First-principles data

Within r²SCAN+rVV10 shifted to the HSE06 gap, Rb2NpI2Br4 (C2/m) is found to have a direct optical absorption onset E_onset at 1 μm⁻¹ of 2.92 eV, a theoretical offset of the absorption onset above the band gap of 0.14 eV, a direct optical absorption onset E_onset at 10 μm⁻¹ of 3.71 eV, a linear absorption coefficient (direct transitions, 589 nm) of 0.00 per μm and an ideal solar cell efficiency for a 0.5 μm thick absorber with direct absorption only of 4.7 %.
Within r²SCAN+rVV10 shifted to the HSE06 gap, C9H6AuClN3PS3 (P-1, #2) is found to have a direct optical absorption onset E_onset at 1 μm⁻¹ of 4.07 eV, a theoretical offset of the absorption onset above the band gap of 0.05 eV, a direct optical absorption onset E_onset at 10 μm⁻¹ of 4.27 eV, a linear absorption coefficient (direct transitions, 589 nm) of 0.00 per μm and an ideal solar cell efficiency for a 0.5 μm thick absorber with direct absorption only of 0.0 %.
nalipoite (NaLi2PO4) was studied in r²SCAN shifted to the HSE06 gap, where its direct optical absorption onset E_onset at 1 μm⁻¹ equals 8.28 eV, its theoretical offset of the absorption onset above the band gap equals 1.03 eV, its direct optical absorption onset E_onset at 10 μm⁻¹ equals 8.73 eV, its linear absorption coefficient (direct transitions, 589 nm) equals 0.00 per μm and its ideal solar cell efficiency for a 0.5 μm thick absorber with direct absorption only equals 0.0 %.
Rb3UF8 (I4/mmm) was studied in r²SCAN+U shifted to the HSE06 gap, where its direct optical absorption onset E_onset at 1 μm⁻¹ equals 5.69 eV, its theoretical offset of the absorption onset above the band gap equals 2.29 eV, its direct optical absorption onset E_onset at 10 μm⁻¹ equals 5.73 eV, its linear absorption coefficient (direct transitions, 589 nm) equals 0.00 per μm and its ideal solar cell efficiency for a 0.5 μm thick absorber with direct absorption only equals 0.0 %.
Within r²SCAN shifted to the HSE06 gap, N3 P1 Sr2 (Cmcm, #63) is found to have a direct optical absorption onset E_onset at 1 μm⁻¹ of 3.36 eV, a theoretical offset of the absorption onset above the band gap of 0.53 eV, a direct optical absorption onset E_onset at 10 μm⁻¹ of 4.14 eV, a linear absorption coefficient (direct transitions, 589 nm) of 0.00 per μm and an ideal solar cell efficiency for a 0.5 μm thick absorber with direct absorption only of 1.8 %.
Within r²SCAN+rVV10 shifted to the HSE06 gap, C16H13FO2S (P-1) is found to have a direct optical absorption onset E_onset at 1 μm⁻¹ of 3.62 eV, a theoretical offset of the absorption onset above the band gap of 0.11 eV, a direct optical absorption onset E_onset at 10 μm⁻¹ of 3.75 eV, a linear absorption coefficient (direct transitions, 589 nm) of 0.00 per μm and an ideal solar cell efficiency for a 0.5 μm thick absorber with direct absorption only of 0.9 %.
C6H10O5 (C2, #5) was studied in r²SCAN+rVV10 shifted to the HSE06 gap, where its direct optical absorption onset E_onset at 1 μm⁻¹ equals 6.10 eV, its theoretical offset of the absorption onset above the band gap equals 0.10 eV, its direct optical absorption onset E_onset at 10 μm⁻¹ equals 6.96 eV, its linear absorption coefficient (direct transitions, 589 nm) equals 0.00 per μm and its ideal solar cell efficiency for a 0.5 μm thick absorber with direct absorption only equals 0.0 %.
Cl3 Gd5 O10 Te2 (C2/m, #12) was studied in r²SCAN shifted to the HSE06 gap, where its direct optical absorption onset E_onset at 1 μm⁻¹ equals 5.00 eV, its theoretical offset of the absorption onset above the band gap equals 0.17 eV, its direct optical absorption onset E_onset at 10 μm⁻¹ equals 5.49 eV, its linear absorption coefficient (direct transitions, 589 nm) equals 0.00 per μm and its ideal solar cell efficiency for a 0.5 μm thick absorber with direct absorption only equals 0.0 %.
Within r²SCAN shifted to the HSE06 gap, Ba1 Ga1 I1 O6 (P312, #149) is found to have a direct optical absorption onset E_onset at 1 μm⁻¹ of 5.14 eV, a theoretical offset of the absorption onset above the band gap of 0.69 eV, a direct optical absorption onset E_onset at 10 μm⁻¹ of 5.50 eV, a linear absorption coefficient (direct transitions, 589 nm) of 0.00 per μm and an ideal solar cell efficiency for a 0.5 μm thick absorber with direct absorption only of 0.0 %.
Within r²SCAN shifted to the HSE06 gap, F1 O1 Y1 (Pnma, #62) is found to have a direct optical absorption onset E_onset at 1 μm⁻¹ of 7.25 eV, a theoretical offset of the absorption onset above the band gap of 0.04 eV, a direct optical absorption onset E_onset at 10 μm⁻¹ of 7.39 eV, a linear absorption coefficient (direct transitions, 589 nm) of 0.00 per μm and an ideal solar cell efficiency for a 0.5 μm thick absorber with direct absorption only of 0.0 %.
Bi2 O5 Ti1 (Pnma, #62) was studied in r²SCAN shifted to the HSE06 gap with spin–orbit coupling, where its direct optical absorption onset E_onset at 1 μm⁻¹ equals 3.72 eV, its theoretical offset of the absorption onset above the band gap equals 0.27 eV, its direct optical absorption onset E_onset at 10 μm⁻¹ equals 3.95 eV, its linear absorption coefficient (direct transitions, 589 nm) equals 0.00 per μm and its ideal solar cell efficiency for a 0.5 μm thick absorber with direct absorption only equals 0.4 %.
K2 O8 W1 (R-3c, #167) was studied in r²SCAN shifted to the HSE06 gap, where its direct optical absorption onset E_onset at 1 μm⁻¹ equals 4.38 eV, its theoretical offset of the absorption onset above the band gap equals 0.09 eV, its direct optical absorption onset E_onset at 10 μm⁻¹ equals 4.54 eV, its linear absorption coefficient (direct transitions, 589 nm) equals 0.00 per μm and its ideal solar cell efficiency for a 0.5 μm thick absorber with direct absorption only equals 0.0 %.
Within r²SCAN+rVV10 shifted to the HSE06 gap, Fr2 H5 Rb3 (C2/m, #12) is found to have a direct optical absorption onset E_onset at 1 μm⁻¹ of 3.47 eV, a theoretical offset of the absorption onset above the band gap of 0.05 eV, a direct optical absorption onset E_onset at 10 μm⁻¹ of 4.04 eV, a linear absorption coefficient (direct transitions, 589 nm) of 0.00 per μm and an ideal solar cell efficiency for a 0.5 μm thick absorber with direct absorption only of 1.4 %.
Within r²SCAN+U shifted to the HSE06 gap, Mn2 O8 Sr3 (R-3m, #166) is found to have a direct optical absorption onset E_onset at 1 μm⁻¹ of 3.64 eV, a theoretical offset of the absorption onset above the band gap of 0.01 eV, a direct optical absorption onset E_onset at 10 μm⁻¹ of 3.76 eV, a linear absorption coefficient (direct transitions, 589 nm) of 0.00 per μm and an ideal solar cell efficiency for a 0.5 μm thick absorber with direct absorption only of 0.7 %.
Within r²SCAN+rVV10 shifted to the HSE06 gap, NaHBrCl (Cm) is found to have a direct optical absorption onset E_onset at 1 μm⁻¹ of 5.91 eV, a theoretical offset of the absorption onset above the band gap of 0.09 eV, a direct optical absorption onset E_onset at 10 μm⁻¹ of 6.56 eV, a linear absorption coefficient (direct transitions, 589 nm) of 0.00 per μm and an ideal solar cell efficiency for a 0.5 μm thick absorber with direct absorption only of 0.0 %.
Within r²SCAN shifted to the HSE06 gap, K1 O4 Se1 Tl1 (Cmcm, #63) is found to have a direct optical absorption onset E_onset at 1 μm⁻¹ of 5.20 eV, a theoretical offset of the absorption onset above the band gap of 0.18 eV, a direct optical absorption onset E_onset at 10 μm⁻¹ of 5.22 eV, a linear absorption coefficient (direct transitions, 589 nm) of 0.00 per μm and an ideal solar cell efficiency for a 0.5 μm thick absorber with direct absorption only of 0.0 %.
Within r²SCAN+U shifted to the HSE06 gap, LaBi3Fe4O12 (Pm) is found to have a direct optical absorption onset E_onset at 1 μm⁻¹ of 3.32 eV, a theoretical offset of the absorption onset above the band gap of 0.21 eV, a direct optical absorption onset E_onset at 10 μm⁻¹ of 3.45 eV, a linear absorption coefficient (direct transitions, 589 nm) of 0.00 per μm and an ideal solar cell efficiency for a 0.5 μm thick absorber with direct absorption only of 2.1 %.
Within r²SCAN shifted to the HSE06 gap, O3 Sn1 Zn1 (R-3c, #167) is found to have a direct optical absorption onset E_onset at 1 μm⁻¹ of 3.51 eV, a theoretical offset of the absorption onset above the band gap of 0.35 eV, a direct optical absorption onset E_onset at 10 μm⁻¹ of 4.35 eV, a linear absorption coefficient (direct transitions, 589 nm) of 0.00 per μm and an ideal solar cell efficiency for a 0.5 μm thick absorber with direct absorption only of 1.3 %.
Within r²SCAN+rVV10 shifted to the HSE06 gap, Cl6 Pu1 Ra1 (R-3, #148) is found to have a direct optical absorption onset E_onset at 1 μm⁻¹ of 2.94 eV, a theoretical offset of the absorption onset above the band gap of 0.11 eV, a direct optical absorption onset E_onset at 10 μm⁻¹ of 4.01 eV, a linear absorption coefficient (direct transitions, 589 nm) of 0.00 per μm and an ideal solar cell efficiency for a 0.5 μm thick absorber with direct absorption only of 3.0 %.
In2 K3 O6 Y1 (C2/m, #12) was studied in r²SCAN shifted to the HSE06 gap, where its direct optical absorption onset E_onset at 1 μm⁻¹ equals 4.36 eV, its theoretical offset of the absorption onset above the band gap equals 0.29 eV, its direct optical absorption onset E_onset at 10 μm⁻¹ equals 4.97 eV, its linear absorption coefficient (direct transitions, 589 nm) equals 0.00 per μm and its ideal solar cell efficiency for a 0.5 μm thick absorber with direct absorption only equals 0.0 %.
Within r²SCAN+rVV10 shifted to the HSE06 gap, Mg1 P1 S2 Se1 (C2/m, #12) is found to have a direct optical absorption onset E_onset at 1 μm⁻¹ of 3.87 eV, a theoretical offset of the absorption onset above the band gap of 0.42 eV, a direct optical absorption onset E_onset at 10 μm⁻¹ of 4.33 eV, a linear absorption coefficient (direct transitions, 589 nm) of 0.00 per μm and an ideal solar cell efficiency for a 0.5 μm thick absorber with direct absorption only of 0.3 %.
C23H29O4P (P1) was studied in r²SCAN+rVV10 shifted to the HSE06 gap, where its direct optical absorption onset E_onset at 1 μm⁻¹ equals 5.29 eV, its theoretical offset of the absorption onset above the band gap equals 0.04 eV, its direct optical absorption onset E_onset at 10 μm⁻¹ equals 5.44 eV, its linear absorption coefficient (direct transitions, 589 nm) equals 0.00 per μm and its ideal solar cell efficiency for a 0.5 μm thick absorber with direct absorption only equals 0.0 %.
Within r²SCAN shifted to the HSE06 gap, F5 Li1 Zn2 (Cmcm, #63) is found to have a direct optical absorption onset E_onset at 1 μm⁻¹ of 7.71 eV, a theoretical offset of the absorption onset above the band gap of 1.12 eV, a direct optical absorption onset E_onset at 10 μm⁻¹ of 8.17 eV, a linear absorption coefficient (direct transitions, 589 nm) of 0.00 per μm and an ideal solar cell efficiency for a 0.5 μm thick absorber with direct absorption only of 0.0 %.
Within r²SCAN+rVV10 shifted to the HSE06 gap, C6H22B10Ge2 (P2/c, #13) is found to have a direct optical absorption onset E_onset at 1 μm⁻¹ of 5.89 eV, a theoretical offset of the absorption onset above the band gap of 0.04 eV, a direct optical absorption onset E_onset at 10 μm⁻¹ of 5.98 eV, a linear absorption coefficient (direct transitions, 589 nm) of 0.00 per μm and an ideal solar cell efficiency for a 0.5 μm thick absorber with direct absorption only of 0.0 %.